First-principles data

DFT (PBEsol) predicts that LiAuF4 (C2/m) has a low-frequency dielectric constant of 7.9. DFT (PBEsol) predicts that SrLa₂SnO₆ (No. 148) (remark: without LO-TO splitting) has a highest optical phonon frequency at Γ of 604 cm-1. PBEsol+D3(BJ) predicts that BaMgOS (No. 186) has an atomic volume of 21.7 Å3/atom. HISS predicts that Si₇Ge₉ (No. 156) (+2.4% uniaxial strain along [0001]) has an atomic volume of 21.6 Å3/atom. DFT-LDA gives WPt₃S₈ (No. 164) (remark: doubtful: it relaxed to a cell whose proportions differ from the given one's by over 8%) an atomic volume of 17.1 Å3/atom. HSEsol gives VGe2 (I4/mmm) a DOS near EF (about ±0.2 eV) of 0.317 states/eV per atom and an average Fermi velocity of 6.433 10⁵ m/s. r2SCAN meta-GGA gives YMo₂Si₂C (No. 123) a resistivity ρ at 300 K of 59.0 μΩ-cm. DFT (PBEsol) gives TiTaZn₂ (No. 123) a single-crystal elastic constant C12 of 116.2 GPa, a single-crystal elastic constant C13 of 114.0 GPa, a single-crystal elastic constant C33 of 196.8 GPa, a single-crystal elastic constant C44 of 121.8 GPa, a largest atomic spin magnetic moment of 0.088 Bohr magnetons and a ν_VRH of 0.293. HSE06 hybrid DFT gives Ba₂Ag₂SnAs (No. 187) (remark: doubtful: it includes the strain energy of another functional's geometry) a ΔHf of -0.70 eV atom⁻¹. HSE06+D3(BJ) gives AlGa₃Se₄F₄ (No. 156) (remark: without LO-TO splitting) a highest optical phonon frequency at Γ of 821 cm-1. HSE06 hybrid DFT predicts that InAsS₄ (No. 82) has an electron effective mass m* of 0.83 m₀. optB86b-vdW gives Sb₂Te₂SeS (No. 2) an atomic volume of 29.4 Å3/atom. DFT (PBEsol) gives In3PAsBi (Imm2) a VRH shear modulus G of 20.41 GPa, a VRH Young's modulus of 53.90 GPa, a ν_VRH of 0.321, a polycrystalline longitudinal sound velocity of 3.572 km s⁻¹, a polycrystalline transverse sound velocity of 1.836 km s⁻¹ and an elastic-constant Debye temperature TD of 196.7 K. PET-OMat-S (machine-learned potential) gives BaPt₃Ga₂ (No. 191) (remark: without LO-TO splitting) a highest optical phonon frequency at Γ of 209 cm-1. PET-MAD-S 1.6 (machine-learned potential) gives SrCaMgP₂ (No. 36) a lowest ω_opt(Γ) (< 0 if imaginary) of 89.96 cm-1, a mean phonon thermal conductivity κph at a temperature of 300 K of 2.804 W/(m·K) and a mean phonon thermal conductivity κph at room temperature, excluding phonon-isotope scattering of 2.830 W/(m·K). optB86b-vdW gives Mo2IrNi (Pmm2) a DOS near EF (about ±0.2 eV) of 0.765 states/eV per atom and an average Fermi velocity of 3.925 10⁵ m/s. GW (G0W0@r2SCAN) predicts that Sr3AsP (Pmmn) has a computed Eg of 1.65 eV. MS2 gives MgZrPdZn (No. 216) a DOS near EF (about ±0.2 eV) of 0.493 states/eV per atom and an average Fermi velocity of 4.038 10⁵ m/s. rVV10 predicts that MnPbSeTe (No. 31) (remark: not the ground state) has a lowest ω_opt(Γ) (< 0 if imaginary) of 23.87 cm-1. r2SCAN+rVV10 predicts that TaAu₅ (No. 12) has an atomic volume of 17.3 Å3/atom. DFT-LDA predicts that Rh₂CdHg₃ (No. 65) has a DOS near EF (about ±0.2 eV) of 0.361 states/eV per atom. r2SCAN meta-GGA gives AgPd (No. 129) (2 + 2 superlattice) a DOS near EF (about ±0.4 eV) of 0.675 states/eV per atom, a direction-averaged Drude plasma frequency of 6.317 eV, an in-plane Drude plasma frequency of 6.446 eV, a c-axis Drude plasma frequency of 6.051 eV, an orientation-averaged ρλ product of 9.624 10⁻¹⁶ Ω m² and a ρ0λ within the basal plane of 8.676 10⁻¹⁶ Ω m². PBE0 predicts that wurtzite cadmium oxide (+2% uniaxial strain along [1-100]) has a computed minimum direct energy gap of 1.751 eV. Experiment gives unstrained CdO (cubic, Fm-3m) a smallest direct gap of 2.27 eV. r2SCAN+D3(BJ)-ATM gives NaBi₂TaO₆ (No. 146) (remark: doubtful: it includes the strain energy of another functional's geometry) a ΔHf of -2.07 eV atom⁻¹. r2SCAN meta-GGA gives Ni₂AuIn (No. 123) (remark: without LO-TO splitting) a highest optical phonon frequency at Γ of 224 cm-1. r2SCAN meta-GGA predicts that wolframite-type magnesium tungstate (No. 13) (+2% biaxial strain in the (001) plane, other dimensions held) has an E(ε) − E(0) of 8.432 meV/atom and an average of the two in-plane principal stresses (tension taken as positive) of 5.822 GPa. r2SCAN meta-GGA predicts that BeS (beryllium sulfide) (No. 136) (+1% uniaxial strain along [001]) has a computed minimum direct energy gap of 4.378 eV. DFT (PBEsol) predicts that CsK2I3 (P-3m1) has a ΔHf of -1.65 eV atom⁻¹. mBEEF gives MoRh₂Cu (No. 47) a DOS near EF (about ±0.2 eV) of 0.551 states/eV per atom and an average Fermi velocity of 5.734 10⁵ m/s. SevenNet-l3i5 (machine-learned potential) gives GaBiSe₄ (No. 65) a ΔHf of -0.07 eV atom⁻¹. DFT (PBEsol) predicts that Pb2SnS3 (Imm2) (remark: without LO-TO splitting) has a highest optical phonon frequency at Γ of 199 cm-1. r2SCAN meta-GGA gives Ag3AlGa2O6 (C2/m) an average distance d_avg from Al to the 6 nearest atoms of 1.924 Å and an average distance d_avg from Ga to the 6 nearest atoms of 1.991 Å.